Formula; Space group; System; Method; Remark; Result
argutite (germanium oxide); -; Os at the Ge position, net spin 3 μB at charge +1 and 2 μB at charge 0; DD-r2SCAN; the spin is unsure; "configuration-coordinate difference ΔQ between the q = +1 and q = 0 equilibrium geometries 0.99 amu^½ Å; maximum ionic displacement between the +1 and 0 charge states 0.05 Å"
boron nitride (BN); F4̄3m, no. 216; Si at the B position, net spin 1 μB at charge 0 and 0 μB at charge -1; hybrid DFT (HSE06); one charge is never the lowest (negative U); "configuration-coordinate difference ΔQ between the q = 0 and q = -1 equilibrium geometries 2.57 amu^½ Å; maximum ionic displacement between the 0 and -1 charge states 0.49 Å"
4H-carborundum; -; Ru at the Si position, on the hexagonal site of Si, net spin 1 μB at charge +1 and 0 μB at charge 0; hybrid DFT (HSE06); -; "configuration-coordinate difference ΔQ between the q = +1 and q = 0 equilibrium geometries 0.50 amu^½ Å; maximum ionic displacement between the +1 and 0 charge states 0.04 Å"
m-hafnium dioxide; -; Ta at the Hf position paired with a H interstitial defect, net spin 1 μB at charge +1 and 0 μB at charge 0, in a metastable form at charge +1; DD-r2SCAN; one charge is never the lowest (negative U); "configuration-coordinate difference ΔQ between the q = +1 and q = 0 equilibrium geometries 5.07 amu^½ Å; maximum ionic displacement between the +1 and 0 charge states 1.05 Å"
diamond cubic elemental silicon; -; substitutional Au dopant paired with a Mn interstitial defect, net spin 3 μB at charge +1 and 4 μB at charge 0; hybrid DFT (HSE06); may be a broken-symmetry spin state; "configuration-coordinate difference ΔQ between the q = +1 and q = 0 equilibrium geometries 1.48 amu^½ Å; maximum ionic displacement between the +1 and 0 charge states 0.08 Å"
carbon (C); Fd3̄m, no. 227; substitutional Si dopant paired with a C vacancy, net spin 1 μB at charge +1 and 2 μB at charge 0; DD-r2SCAN; -; "configuration-coordinate difference ΔQ between the q = +1 and q = 0 equilibrium geometries 0.32 amu^½ Å; maximum ionic displacement between the +1 and 0 charge states 0.05 Å"
beta-gallia; C2/m, no. 12; C at the O position paired with a H interstitial defect, on the O site with 3 Ga neighbours at a mean 1.91 Å, net spin 1 μB at charge 0 and 0 μB at charge -1; HISS; one charge is never the lowest (negative U); "configuration-coordinate difference ΔQ between the q = 0 and q = -1 equilibrium geometries 2.40 amu^½ Å; maximum ionic displacement between the 0 and -1 charge states 0.15 Å"
monoclinic ZrO2; P21/c; Bi on Zr's site, net spin 1 μB at charge 0 and 0 μB at charge -1; HISS; one charge is never the lowest (negative U); "configuration-coordinate difference ΔQ between the q = 0 and q = -1 equilibrium geometries 1.46 amu^½ Å; maximum ionic displacement between the 0 and -1 charge states 0.15 Å"